Formula	Case	Functional	Remark	¹⁷O quadrupolar coupling constant C_Q [MHz]	EFG asymmetry parameter η
InGaZnO₄ in a low-density amorphous state at 5.24 g/cm³	O atom (bonded to 2 Ga and 1 Zn; 3.77 Å from the defect) at interstitial H (charge -1; as a hydroxyl; nearest metals Ga at 2.4 Å, Zn at 2.5 Å, Ga at 2.6 Å, Zn at 2.6 Å and Zn at 3.0 Å)	r2SCAN meta-GGA	such values missed their lab check; a learned potential made the glass; metals trap two of the electrons, and in HSE06 such forms are almost never as stable as charge +1; includes a lasting rearrangement of the glass	5.40	0.22